DFT results

transition-state theory on ωB97M-V//r2SCAN+rVV10 gives tetrakis(dimethylamido)hafnium adsorbed on a full inhibitor layer of ethanol (bound by EtOH + OH* → C2H5O* + H2O; 5.4 per nm²), less one molecule per cell, on a-Al$_{2}$O$_{3}$ (7.2 OH/nm²) (1.11 nm² cell) (remark: not checked against measurements; one patch of a glass that a learned potential made; the slab has a lower form; with estimated vibrations) a molecular desorption activation energy from the local Arrhenius slope at 250 °C of 0.88 eV, a log10 k$_{des}$ (k$_{des}$ in s⁻¹) for desorption of the intact molecule at 150 °C of 8.6, a log10 k$_{des}$ (k$_{des}$ in s⁻¹) for desorption of the intact molecule at 250 °C of 10.6 and a log10 k$_{des}$ (k$_{des}$ in s⁻¹) for desorption of the intact molecule at 350 °C of 12.0.
r2SCAN with HSE06 band edges predicts that Ti replacing Al in InAl$_{7}$N$_{8}$ (space group Cm) (an ordered alloy, on the 4b site with 4 N neighbours at a mean 1.90 Å, with chemical potentials relative to the elements of -3.77 eV for Ti and -3.06 eV for Al) (remark: not checked against measurements) has an E$_{f}$(q = +1, E$_{F}$ = E$_{VBM}$) of -1.68 eV, an E$_{f}$(q = 0, E$_{F}$ = E$_{VBM}$) of 1.92 eV, an E$_{f}$(q = -1, E$_{F}$ = E$_{VBM}$) of 6.70 eV and a defect formation energy with E$_{F}$ halfway between the VBM and CBM of 0.59 eV.
HSE06 on r2SCAN+rVV10 geometries gives wz-Ga$_{0.75}$Sc$_{0.25}$N with a cation-site In concentration of 12.5% (stress-free, one quasi-random Ga30Sc12In6N48 cell, uniform polarization reversal through the layered hexagonal structure) (remark: not checked against measurements) a switching barrier E$_{b}$ of 258.9 meV per formula unit.
ωB97M-V//ωB97X-D3(BJ) predicts that the gas-phase dissociation Ir(acac)(C2H4)⁻ → Ir(acac)⁻ + C2H4 (acac: acetylacetonato) (remark: not checked against measurements; a ground state's spin is unsure) has an E$_{diss}$ at 0 K of 2.98 eV.